{"compound": "GeSc2Te2S2", "space_group": "I-4m2", "method": "PBE", "remark": "doubtful: it includes the strain energy of another functional's geometry", "ΔH_mix relative to GeSc2Te4 (I-4m2) and GeSc2S4 (I-4m2) [meV per atom]": 123.5}